Simulation summary

When the N$_\text{C}$ defect (site 2 of 8) in C$_{4}$Si$_{3}$Ta (P3m1) (N doping level: 4.17%) is calculated with r2SCAN meta-GGA (remark: doubtful: the average over energy may be far from the value at the Fermi level itself, and can even change the other way), the density of states within about 0.4 eV of the Fermi energy is 0.134 states/eV per atom.

When a neutral Si-on-C antisite in SiC (I4/mmm) (under +2% of biaxial strain in the (001) plane, 32-atom cell) is calculated with GGA-PBE, the density of states within about 0.4 eV of the Fermi energy is 0.151 states/eV per atom.

We ran GGA-PBEsol on La substituting for Ba in Ba2NbTiO6 (P4/mmm) (12.5% La) and found that its density of states within about 0.4 eV of the Fermi energy is 0.240 states/eV per atom.

We ran AM05 on the Fe$_\text{Co}$ defect in Co$_{2}$NiSi$_{6}$ (P$\bar{3}$m1) (Fe doping level: 12.5%) and found that its density of states within about 0.4 eV of the Fermi energy is 0.298 states/eV per atom.

We ran GFN1-xTB (tight binding) on the neutral V$_\text{Ge}$ defect (site 1 of 2) in R8 germanium (R$\bar{3}$) (32 atoms/cell) and found that its density of states within about 0.4 eV of the Fermi energy is 0.268 states/eV per atom.

When AlHfZr (Ima2) is calculated with DFT-LDA, the density of states within about 0.4 eV of the Fermi energy is 1.006 states/eV per atom.

When HfTi2Nb3N6 (C2/m) is calculated with LAK, the density of states within about 0.4 eV of the Fermi energy is 0.404 states/eV per atom.

When the neutral V$_\text{Ti}$ defect (site 2 of 5) in ordered TiSi$_{0.75}$Ge$_{0.25}$ (P2/m) (32 atoms/cell) is calculated with rev-vdW-DF2, the density of states within about 0.4 eV of the Fermi energy is 0.655 states/eV per atom.

When Bi$_{3}$Se$_{4}$ (R$\bar{3}$m) is calculated with DFT-LDA (remark: doubtful), the density of states within about 0.4 eV of the Fermi energy is 0.350 states/eV per atom.

We ran AM05 on Co$_{6}$MoTi (P$\bar{6}$m2) and found that its density of states within about 0.4 eV of the Fermi energy is 1.168 states/eV per atom.

We ran DFT-LDA on the neutral V$_\text{As}$ defect in As$_{2}$Fe$_{2}$K (I4/mmm) (25 atoms/cell) and found that its density of states within about 0.4 eV of the Fermi energy is 0.839 states/eV per atom, its DOS spin polarization near E$_{F}$ is -29.69 % and its largest atomic spin magnetic moment is 1.660 μB.

We ran r2SCAN meta-GGA on Cu$_{3}$LaPt$_{2}$ (P6/mmm) and found that its density of states within about 0.4 eV of the Fermi energy is 0.318 states/eV per atom and its alloy formation enthalpy from the P6/mmm parent compounds LaCu$_{5}$ and LaPt$_{5}$ is -157.2 meV/atom.